Calculated properties

r2SCAN molecular dynamics run on α-quartz SiO2(0001) with 9.7 geminal silanols per nm², after adding 5.6 HF per nm², one impact of a neutral 25 eV Ar atom, incident along the normal, aimed at a point 0.1 Å from the highest Si atom, on a line that passes 0.63 Å from O 3.1 Å above the top and 0.63 Å from H 2.6 Å above the top, slab at 0 K (remark: not checked against measurements; one trajectory, not a mean) finished: exit angle of the O2H4 (stretched, or already in pieces) (from the loose H3O and H2O) ejected from the front (from the normal) = 51 degrees, exit angle of the H2O (loose before the impact) ejected from the front (from the normal) = 34 degrees, exit angle of the scattered Ar from the surface normal = 52 °, deflection angle of the reflected Ar from its incoming direction = 128 °